[r2SCAN] Ce3NiSiS7 (P63): plasma energy = 0.74 eV, RMS Fermi velocity = 0.98 ×10⁵ m/s, ρ0λ product = 125 ×10⁻¹⁶ Ω m², ωp,min = 0.20 eV, ωp,max = 1.25 eV, electrical resistivity times electron mean free path (ρ·λ) for transport along the best axis = 48.4 ×10⁻¹⁶ Ω m²
[r2SCAN] KNi2In9 (P6/mmm): plasma energy = 3.87 eV, RMS Fermi velocity = 6.82 ×10⁵ m/s, ρ0λ product = 23.9 ×10⁻¹⁶ Ω m², ωp,min = 3.44 eV, ωp,max = 4.63 eV, electrical resistivity times electron mean free path (ρ·λ) for transport along the best axis = 17.4 ×10⁻¹⁶ Ω m²
[r2SCAN] Ti2NbP (Pnma): plasma energy = 2.41 eV, RMS Fermi velocity = 2.42 ×10⁵ m/s, ρ0λ product = 21.7 ×10⁻¹⁶ Ω m², ωp,min = 2.38 eV, ωp,max = 2.42 eV, electrical resistivity times electron mean free path (ρ·λ) for transport along the best axis = 21.0 ×10⁻¹⁶ Ω m²
[r2SCAN] MgTi2W (P4/mmm): plasma energy = 3.46 eV, RMS Fermi velocity = 3.12 ×10⁵ m/s, ρ0λ product = 13.6 ×10⁻¹⁶ Ω m², ωp,min = 2.81 eV, ωp,max = 3.74 eV, electrical resistivity times electron mean free path (ρ·λ) for transport along the best axis = 11.7 ×10⁻¹⁶ Ω m²